Crystal  Symmetry  Theory  Result
LaPtZn2Si  Imm2  r²SCAN  absorption cross section per particle volume (C_abs/V) for a small sphere immersed in water, 400 to 700 nm 22 μm²/μm³; absorption cross section per particle volume (C_abs/V) for a small sphere immersed in water, 700 to 1350 nm 5.6 μm²/μm³
NbRh3Sn2  Imma  r²SCAN  avg. Bader vol. (Nb) 14.0 Å³; avg. Bader vol. (Rh) 17.6 Å³; avg. Bader vol. (Sn) 15.9 Å³